Simulation summary

| Formula | Space group | Case | Functional | DOS near EF (about ±0.4 eV) [states/eV per atom] |
|---|---|---|---|---|
| La3Zn8GaIn3 | P-1 | middle pair | r2SCAN+SOC | 0.388 |
| In₃Y₂La | P4/mmm, No. 123 | - | r2SCAN | 0.563 |